{"compound": "TS of the protolysis TaF5(g) + CH3OH(g) → Ta(CH3O)F4(g) + HF(g)", "system": "singlet path", "method": "ωB97X-D3(BJ)", "magnitude of the imaginary frequency [cm-1]": 278, "total Hirshfeld charge on the first reactant's atoms [e]": -0.09}